r2SCAN+U gives BeCoSiO4 (I212121, no. 24) a formation energy of -2.51 eV/atom. optB86b-vdW predicts that Hg2PtI6 (P-1) has a formation energy of -0.17 eV/atom.